First-principles data

Q: What does r²SCAN give for Cl-doped Rh Σ5 (310)[001] symmetric tilt grain boundary (fcc) (Γ = 1/0.91 atoms/nm²) (remark: not checked against measurements)?
A: The free-surface segregation energy, ΔE<sub>seg</sub>^FS, relative to substitutional solute in bulk Rh, for the lowest-energy site on either fracture surface (negative = segregation favored) is -5.46 eV.